At the PBE level, a two-dimensional crystal of antimony triiodide shows an ionization energy of 6.25 eV. At the r2SCAN+SOC level, a two-dimensional crystal of GeSb$_2$Se$_2$Te$_2$ (uniaxial ε = +1.5% along the shortest lattice translation) (remark: doubtful) shows an ionization energy of 6.01 eV. At the rev-vdW-DF2 level, a sheet of BiSbS3 shows an ionization energy of 6.25 eV. According to PBE, a two-dimensional crystal of Bi$_2$Sb$_4$Se$_6$Te$_3$ (both in-plane lattice constants changed by +1.2%) has an ionization energy of 5.64 eV.